formula  space group  case  theory  remark  log10 of the permeability in atoms/(m s) (100 °C)  log10 of the permeability in atoms/(m s) (400 °C)  log10 of the permeability in atoms/(m s) (800 °C)
W  Im-3m  S migration by the interstitial mechanism, under 1 bar each of H2S and H2, as if the solution stayed dilute and no compound formed  RPBE + harmonic transition-state theory on rescaled r²SCAN geometries and vibrations  not checked against measurements; the barrier differs much at the rougher settings that chose the path  -66.5  -28.3  -10.5
cubic titanium nitride  Fm-3m  migration of the I interstitial, at rest I takes a site of N and pushes that atom out, under 1 bar of I2, as if the solution stayed dilute and no compound formed  r²SCAN + harmonic transition-state theory  not checked against measurements; the small cell strains the interstitial, raising its energy; the small cell strains the saddle, raising its energy; a lower path may have been missed  -237.2  -123.7  -71.0